First-principles data

Crystal & Case & Method & Δz(SiCl, t = 112.3 fs) [Å] & Δz(SiCl, t = 146.8 fs) [Å] \\
\hline
Si(100)-(2×1), with one OH and one H on each dimer, and every OH on the same side of the row, then modified (OH replaced by Cl: 0.8 per nm²) & recoil ejection of SiCl from the surface, kick along the outward normal to the group SiCl as a whole, which has 3 Si-Si bonds to the surface and whose Si lies 2.10 Å below the highest atom, 1.18 nm² cell at 0 K, one trajectory after a recoil of 10.16 eV & r²SCAN molecular dynamics & 3.51 & 4.01 \\